Simulation summary

At the r2SCAN+rVV10 level, Pb2Cd2SeTe3 [Pm, No. 6] shows an E_f of -0.47 eV per atom. At the DFT-PBEsol level, Zr4RuCu intermetallic [Cmmm, No. 65] ((100) in-plane biaxial strain of +1%, no out-of-plane cell relaxation) shows a density of electronic states g(E) within roughly 0.2 eV on either side of the Fermi level of 0.652 states/eV per atom, a strain energy per atom of 3.408 meV/atom and a ⟨σ_∥⟩ (tension positive) of 2.878 GPa. According to DFT-HSE06, NaNO3 [Pmmn] has a mass per unit volume of 2.284 g/cm3, a mean distance to the closest neighbouring atom of 1.499 angstrom, a cell length a of 4.899 angstrom, a unit-cell edge length b of 5.561 angstrom, a length of lattice vector c of 4.537 angstrom and a Na-site bond length averaged over the 16 nearest neighbours of 3.010 angstrom. Measurements on NaNO3 (R-3c) find a density of 2.27 g/cm³ (293 K). According to WC, Cu3Ni3Sn2 intermetallic [Fmmm, No. 69] ((100) in-plane biaxial strain of +1.5%) has a density of electronic states g(E) within roughly 0.2 eV on either side of the Fermi level of 0.579 states/eV per atom.